* WMo<sub>2</sub>Ge<sub>3</sub>Si<sub>3</sub> (No. 8), vanadium replacing Mo (next to 6 Ge and 4 Si), 1 of 6 replaced: SevenNet-0 (machine-learned potential) substitutional energy 0.48 eV
* wurtz-stannite Cu<sub>2</sub>HgSiSe<sub>4</sub>, Tl<sub>Hg</sub>, 1 of 4 replaced: GGA-PBEsol substitutional energy 0.36 eV
* Ca3SiO (Imma), Bi substituting for Si, 1 in 8: r²SCAN+D3(BJ)-ATM (remark: doubtful) substitutional energy -0.83 eV
* Ca<sub>2</sub>PdZn<sub>4</sub>Si<sub>3</sub> (calcium palladium zinc silicide) (No. 115), Au<sub>Zn</sub> (site 3 of 3), 1 of 12 replaced: MS-B86bl (remark: doubtful: it includes the strain energy of another functional's geometry) substitutional energy -0.53 eV
* Zr<sub>2</sub>S<sub>3</sub> (zirconium sulfide) (No. 163), Ti<sub>Zr</sub> (site 2 of 3), 1 of 16 replaced: DFT-LDA (remark: doubtful: it includes the strain energy of another functional's geometry) substitutional energy 0.33 eV
* ScIn<sub>3</sub>Al<sub>4</sub>N<sub>8</sub> (scandium indium aluminum nitride) (No. 156), Pb<sub>In</sub> (site 3 of 3), 1 of 9 replaced: GGA-PBEsol substitutional energy 2.18 eV
* hexagonal yttrium disilicide, As<sub>Si</sub>, 1 of 24 replaced: GGA-PBEsol substitutional energy 0.15 eV
* V-Ru-Co compound V<sub>6</sub>RuCo (No. 200), Ni<sub>Co</sub>, 1 of 4 replaced: GGA-PBEsol substitutional energy 0.13 eV